First-principles data

ZnZr4Sb (101) (P4/mcc, #124), 4.3 Å film | SG4 | work function: 3.74 eV
WBi2O6 (Aea2, #41), Mo atom occupying a W lattice site, 1 in 4 | HSE | cell parameter a: 5.511 Å | b: 16.62 Å | unit-cell parameter c: 5.563 Å | doped-site bond distance d_avg, averaged over the 4 nearest neighbours: 1.795 Å | per-atom volume change ΔV/V0: 0.288 %